Calculated properties

Q: What does transition-state theory on optB88-vdW//r2SCAN+rVV10 give for tetrakis(dimethylamido)hafnium adsorbed on a full inhibitor layer of (dimethylamino)trimethylsilane (bound by SiMe3(NMe2) + H* → SiC3H9* + C2H7N; 3.1 per nm²), less one molecule per cell, on (-111) facet of monoclinic HfO2 bearing 2.3 terminal and 2.3 bridging hydroxyl (OH) groups per square nanometer (A = 1.31 nm², P = 10 Pa) (remark: not checked against measurements; the reference layer relaxed to a lower form; with estimated vibrations)?
A: The log10 of the fractional coverage of physisorbed or chemisorbed intact molecules in equilibrium with the gas at 250 °C, not counting reactions is -6.9.

Q: What does r2SCAN+rVV10 give for the reaction O-H* + Hf(MeCp)2Me(OMe) → O-Hf(MeCp)2(OMe)* + CH4 (Hf(MeCp)2Me(OMe) = methoxo(methyl)bis(methylcyclopentadienyl)hafnium) on a-Si2N2O surface with 1.7 NH2 nm⁻², 3.4 OH nm⁻² and 3.4 NH nm⁻² (lateral cell area: 1.18 nm²) (remark: one patch of a glass that a learned potential made; the slab has a lower form)?
A: The d_TS(H–C) of the bond formed in the reaction is 1.49 Å, the d_TS(Hf–O) of the bond formed in the reaction is 2.40 Å, the d_TS(O–H) of the bond cleaved in the reaction is 1.10 Å, the d_TS(Hf–C) of the bond cleaved in the reaction is 2.54 Å and the lower bound on the imaginary frequency of the transition state is 491 cm⁻¹.

Q: What does transition-state theory on r2SCAN+rVV10 give for the reaction [C11H19O2]* + Mo(CO)6 → [C11H19O2]Mo(CO)5* + CO at a full inhibitor layer of 2,2,6,6-tetramethyl-3,5-heptanedione (enol) (bound by Hthd → C11H19O2* + ½ H2; 1.7 per nm²), less one molecule per cell, on bare TiN(100) (1.78 nm² cell, gas at 10 Pa) (remark: not checked against measurements; a lower path may exist; from a constrained structure, not a true saddle; its electronic state is in doubt; the final products' energy is unknown; with estimated vibrations)?
A: The log10(net TOF / s⁻¹) at 150 °C, without competing reactions is -34.0, the log10(net TOF / s⁻¹) at 250 °C, without competing reactions is -25.0 and the log10(net TOF / s⁻¹) at 350 °C, without competing reactions is -20.2.

Task: estimate the rev-vdW-DF2//r2SCAN+rVV10 result for the reaction RuCp2 → C10H9Ru* + H* (by C-H scission; RuCp2 = bis(cyclopentadienyl)ruthenium) on bare cobalt(0001) (lateral cell area: 0.84 nm²) (remark: r2SCAN+rVV10 missed its lab check on barriers; a higher saddle may lie on the way; crowded by its periodic images; the adsorbed molecule has a nearly broken bond).
Answer: activation barrier from the adsorbed state 0.67 eV

Task: estimate the optB88-vdW//r2SCAN+rVV10 result for (tert-butylimido)tris(dimethylamido)tantalum adsorbed on a full inhibitor layer of (dimethylamino)trimethylsilane (bound by SiMe3(NMe2) → SiC5H14N* + ½ H2; 1.9 per nm²) on bare ruthenium(0001) (lateral cell area: 1.57 nm²) (remark: not checked against measurements).
Answer: adsorption energy for molecular (undissociated) adsorption, negative if favourable -0.96 eV

Task: estimate the transition-state theory on optB88-vdW//r2SCAN+rVV10 result for MoCl5 adsorbed on a full inhibitor layer of butanethiol (bound by BuSH → C4H9S* + ½ H2; 5.4 per nm²) on bare platinum(111) (A = 1.67 nm², P = 10 Pa) (remark: not checked against measurements; each molecule is taken to wait as the bound ion; the adsorbed precursor is ionized, so this holds only at about one per cell; with estimated vibrations).
Answer: log10 of the fractional coverage of physisorbed or chemisorbed intact molecules in equilibrium with the gas at 400 °C, not counting reactions -3.5

Q: What does RPBE//r2SCAN+rVV10 give for the reaction HfCl4 → HfCl4 (which only trades Cl with the surface, and is left with no bond to it) on Cl-covered Cu(100) (θ = 0.5 ML, fourfold hollow, c(2×2)) (lateral cell area: 1.01 nm²) (remark: not checked against measurements; a product has no bond to the surface, and might desorb)?
A: The E(adsorbed products) − E(separated reactants) is 0.34 eV.

Task: estimate the transition-state theory on optB88-vdW//r2SCAN+rVV10 result for the reaction [C6H5N]H* + Mo(NtBu)2(NMe2)2 → [C6H5N]Mo(NtBu)2(NMe2)* + HNMe2 (Mo(NtBu)2(NMe2)2 = bis(tert-butylimido)bis(dimethylamido)molybdenum) at a full inhibitor layer of aniline (bound by aniline → C6H6N* + ½ H2; 2.7 per nm²) on bare W(110) (1.48 nm² cell, gas at 10 Pa) (remark: not checked against measurements; from a constrained structure, not a true saddle; with estimated vibrations).
Answer: Arrhenius activation energy for reaction from the adsorbed state (250 °C) 1.21 eV, log10 of the rate constant from the adsorbed state in s⁻¹ at 250 °C -2.4, lg(k_rev/s⁻¹), T = 250 °C -1.4 and log10 of the probability of reaction per gas-surface collision at 250 °C -10.9

Task: estimate the r2SCAN+rVV10 result for the reaction MoF6 → MoF5* + F* (opening one of the surface's Si-Ge bonds) on Si0.5Ge0.5(100)-(2×1), with one H on each dimer atom (1.22 nm² cell) (remark: this method missed its lab check on barriers; a spin crossing wasn't calculated; from a constrained structure, not a true saddle; its electronic state is in doubt; one random arrangement of the alloy; the path was followed in a higher electronic state).
Answer: apparent activation energy relative to the separated reactants 0.17 eV

Q: What does transition-state theory on HSE06-D3(BJ)//r2SCAN+rVV10 give for the reaction Ru(tmm)(CO)3 → Ru(tmm)(CO)2* + CO (Ru(tmm)(CO)3 = tricarbonyl(trimethylenemethane)ruthenium) at a full inhibitor layer of (dimethylamino)trimethylsilane (bound by SiMe3(NMe2) + H* → SiC3H9* + C2H7N; 2.7 per nm²) on OH-terminated a-MoO3 (4.1 OH/nm²) as a model for molybdenum native oxide (A = 1.46 nm², P = 10 Pa) (remark: not checked against measurements; one patch of a glass that a learned potential made; with estimated vibrations)?
A: The log10(net TOF / s⁻¹) at 250 °C, without competing reactions is -14.7 and the log10(net TOF / s⁻¹) at 350 °C, without competing reactions is -12.3.

Task: estimate the transition-state theory on optB88-vdW//r2SCAN+rVV10 result for H2 adsorbed on wurtzite CoO(0001) with 5.7 bridging OH per nm² (a model of cobalt's native oxide), carrying the product of O-H* + Mo(NtBu)2(NMe2)2 → O-Mo(NtBu)2(NMe2)* + HNMe2 (lateral cell area: 1.40 nm²) (remark: not checked against measurements; the reference surface relaxed to a lower form; this method nearly closes the oxide's gap).
Answer: k_B T² d ln k_des/dT for molecular desorption at 250 °C 0.00 eV, common logarithm of k_des in s⁻¹ for the molecularly adsorbed species leaving intact at 150 °C 12.2, common logarithm of k_des in s⁻¹ for the molecularly adsorbed species leaving intact at 250 °C 12.3, common logarithm of k_des in s⁻¹ for the molecularly adsorbed species leaving intact at 350 °C 12.3 and common logarithm of k_des in s⁻¹ for the molecularly adsorbed species leaving intact at 450 °C 12.2

Q: What does RPBE//r2SCAN+rVV10 give for the reaction HfCl4 → HfCl3* + Cl* on bare tetragonal W2N(001), of the β-Mo2N type (1.46 nm² cell) (remark: not checked against measurements; a structure isn't fully relaxed; its electronic state is in doubt; the slab has a lower form)?
A: The E(adsorbed products) − E(separated reactants) is -1.43 eV.

Q: What does RPBE//r2SCAN+rVV10 give for H2 adsorbed on disordered RuO2 layer on Ru(0001), with 3.8 OH per nm² (a model of ruthenium's native oxide), carrying the product of O-H* + MoOF4 → O-MoOF3* + HF (lateral cell area: 1.57 nm²) (remark: not checked against measurements; its electronic state is in doubt; one patch of a glass that a learned potential made)?
A: The adsorption energy for molecular (undissociated) adsorption, negative if favourable is 0.12 eV.

Task: estimate the transition-state theory on rev-vdW-DF2//r2SCAN+rVV10 result for the reaction MoCl5 → MoCl4* + Cl* at a full inhibitor layer of butyltrihydroxysilane (bound by Si(nBu)(OH)3 → SiC4H11O3* + ½ H2; 5.2 per nm²), less one molecule per cell, on bare molybdenum(110) (A = 1.54 nm², P = 10 Pa) (remark: not checked against measurements; each molecule is taken to wait as the bound ion; from a constrained structure, not a true saddle; the adsorbed precursor is ionized, so this holds only at about one per cell; the product can fall back, so it assumes a further step that takes 1 s; the reference layer relaxed to a lower form; the top is only an upper limit; the top may be a constrained point on the way into the layer; with estimated vibrations).
Answer: log10(net TOF / s⁻¹) at 250 °C, without competing reactions -6.2, log10(net TOF / s⁻¹) at 400 °C, without competing reactions -7.7 and log10(net TOF / s⁻¹) at 550 °C, without competing reactions -8.9

Task: estimate the r2SCAN+rVV10 result for the reaction Ru(dmbd)(CO)3 → Ru(dmbd)(CO)2* + CO (Ru(dmbd)(CO)3 = tricarbonyl(2,3-dimethylbutadiene)ruthenium) on hydroxylated rutile SnO2(110) surface, terminal OH density 4.7 nm⁻² and bridging OH density 4.7 nm⁻² (lateral cell area: 1.29 nm²) (remark: sensitive to the slab's thickness).
Answer: Bader net atomic charge of the reacting O at the saddle point -1.24 e, Bader net atomic charge of the reacting Ru at the saddle point 0.92 e and Bader net atomic charge of the reacting C at the saddle point 1.12 e

Q: What does transition-state theory on rev-vdW-DF2//r2SCAN+rVV10 give for the reaction Ru(C6H6)(chd) → C12H13Ru* + H* (by C-H scission; Ru(C6H6)(chd) = (benzene)(1,3-cyclohexadiene)ruthenium) on pristine C54-TiSi2(001) (A = 1.57 nm², P = 10 Pa) (remark: this method missed its lab check on sticking probabilities; a higher saddle may lie on the way; the adsorbed molecule has a nearly broken bond; the slab has a lower form)?
A: The Arrhenius activation energy for reaction from the adsorbed state (250 °C) is 0.56 eV and the log10 of the rate constant from the adsorbed state in s⁻¹ at 250 °C is 8.7.

Q: What does transition-state theory on rev-vdW-DF2//r2SCAN+rVV10 give for bis(cyclopentadienyl)ruthenium adsorbed on Si(110) slab with one H adsorbed on each Si atom of the top layer (lateral cell area: 1.25 nm²) (remark: not checked against measurements)?
A: The common logarithm of k_des in s⁻¹ for the molecularly adsorbed species leaving intact at 150 °C is 12.5.

Task: estimate the optB88-vdW//r2SCAN+rVV10 result for the reaction WOCl4 → WOCl3* + Cl* at a full inhibitor layer of aniline (bound by aniline + OH* → C6H6N* + H2O; 4.5 per nm²) on a-Al2O3 slab with 7.2 surface OH per nm² (lateral cell area: 1.11 nm²) (remark: not checked against measurements; from a constrained structure, not a true saddle; one patch of a glass that a learned potential made; the slab has a lower form).
Answer: apparent activation energy relative to the separated reactants 3.77 eV, activation barrier from the adsorbed state 4.45 eV and shift of the transition-state energy by the inhibitor, inhibited less uninhibited surface, each at its best site 4.78 eV

Task: estimate the transition-state theory on rev-vdW-DF2//r2SCAN+rVV10 result for the reaction O-H* + Zr(NMe2)4 → O-Zr(NMe2)3* + HNMe2 (Zr(NMe2)4 = tetrakis(dimethylamido)zirconium) at a full inhibitor layer of acetylacetone (enol) (bound by Hacac + OH* → C5H7O2* + H2O; 3.0 per nm²) on hydroxylated monoclinic ZrO2 (-111) surface with a bridging OH density of 4.5 nm⁻² (A = 1.33 nm², P = 10 Pa) (remark: not checked against measurements; the inhibitors move aside, over an unknown barrier; with estimated vibrations).
Answer: log10(net TOF / s⁻¹) at 150 °C, without competing reactions -36.9, log10(net TOF / s⁻¹) at 250 °C, without competing reactions -31.2 and log10(net TOF / s⁻¹) at 350 °C, without competing reactions -27.4

Q: What does transition-state theory on rev-vdW-DF2//r2SCAN+rVV10 (no better than guessing on published processes) give for the initial uptake of Mo(CO)6 with no inhibitor on bare Mo(110) versus aminated monoclinic HfO2(001), with 3.8 bridging NH2 and 3.8 bridging OH per nm² (precursor pressure of 10 Pa) (remark: this method missed its lab check on sticking probabilities; first steps on ideal surfaces, not a film's selectivity; the limits are for a further step that takes 1 s or no time; the slab has a lower form; this approach missed its lab check on selectivity; uptake on Mo(110) may be too high)?
A: The lower limit of log10 of the uptake rate on Mo(110) over that on nitrided HfO2 (150 °C) is 8.6, the lower limit of log10 of the uptake rate on Mo(110) over that on nitrided HfO2 (250 °C) is 8.0, the lower limit of log10 of the uptake rate on Mo(110) over that on nitrided HfO2 (350 °C) is 7.6, the upper limit of log10 of the uptake rate on Mo(110) over that on nitrided HfO2 (150 °C) is 16.0, the upper limit of log10 of the uptake rate on Mo(110) over that on nitrided HfO2 (250 °C) is 13.8 and the upper limit of log10 of the uptake rate on Mo(110) over that on nitrided HfO2 (350 °C) is 12.2.

Q: What does transition-state theory on r2SCAN+rVV10 give for HfCl4 adsorbed on a full inhibitor layer of phenol (bound by phenol + OH* → C6H5O* + H2O; 4.1 per nm²) on a-SiO2 slab with 4.1 surface OH per nm² (lateral cell area: 1.45 nm²) (remark: not checked against measurements; one patch of a glass that a learned potential made; the slab has a lower form; with estimated vibrations)?
A: The k_B T² d ln k_des/dT for molecular desorption at 250 °C is 0.44 eV, the log10 of the pre-exponential factor for molecular desorption in s⁻¹ at 250 °C is 16.5, the common logarithm of k_des in s⁻¹ for the molecularly adsorbed species leaving intact at 150 °C is 11.3, the common logarithm of k_des in s⁻¹ for the molecularly adsorbed species leaving intact at 250 °C is 12.3 and the common logarithm of k_des in s⁻¹ for the molecularly adsorbed species leaving intact at 350 °C is 12.9.

Task: estimate the r2SCAN+rVV10 result for the reaction N-H* + Ru(EtCp)2 → N-Ru(EtCp)* + EtCpH (Ru(EtCp)2 = bis(ethylcyclopentadienyl)ruthenium) at a full inhibitor layer of (3-aminopropyl)triethoxysilane (bound by APTES → SiC9H22NO3* + H*; 1.7 per nm²) on non-crystalline Si3N4 with 4.3 surface NH2 and 4.3 surface NH per square nanometer (lateral cell area: 1.16 nm²) (remark: an unconfirmed saddle; one patch of a glass that a learned potential made; the reference layer relaxed to a lower form; the slab has a lower form).
Answer: H–C distance between the reacting atoms in the transition state 1.31 Å, Ru–N distance between the reacting atoms in the transition state 2.15 Å, N–H distance between the reacting atoms in the transition state 1.39 Å, minimum reacting Ru-C separation at the transition state among 5 2.22 Å and longest of 5 reacting Ru–C distances in the TS geometry 3.30 Å

Task: estimate the HSE06-D3(BJ)//r2SCAN+rVV10 result for HfCl4 adsorbed on a full inhibitor layer of (dimethylamino)trimethylsilane (bound by SiMe3(NMe2) + H* → SiC3H9* + C2H7N; 2.8 per nm²) on (0001) facet of wurtzite-type ZnO bearing 5.6 bridging hydroxyl (OH) groups per square nanometer (lateral cell area: 1.44 nm²) (remark: not checked against measurements; it binds more strongly between the inhibitors; the polar slab has an unscreened field).
Answer: adsorption energy for molecular (undissociated) adsorption, negative if favourable -0.43 eV

Q: What does ωB97M-V//r2SCAN+rVV10 give for the reaction C6H11* + H2O → C6H12O + H* at a full inhibitor layer of 3-hexyne (bound by hexyne + H* → C6H11*; 2.7 per nm²) on amorphous WO3 with 4.1 OH per nm² (a model of tungsten's native oxide) (1.46 nm² cell) (remark: r2SCAN+rVV10 missed its lab check on layers' densities and losses; one patch of a glass that a learned potential made)?
A: The E(adsorbed products) − E(separated reactants) is 0.04 eV, the ΔE_rxn (separated reactants → separated products) is 0.48 eV and the energy of desorption of the volatile product is 0.44 eV.